First-principles data

[r2SCAN] Ru (space group #194), pair of substitutional Al and P atoms on the Ru sublattice, 96-site supercell, 5.00 Å apart, on lattice sites 5.06 Å apart, sharing 1 host neighbour: excess relaxation volume of the pair over the two separated defects combined = -0.1 Å3, largest displacement among the host lattice atoms = 0.05 Å, QTAIM atomic charge q(Al) = 2.00 e, shortest Al-Ru interatomic distance = 2.65 Å, off-center displacement of Al = 0.02 Å, QTAIM atomic charge q(P) = -0.35 e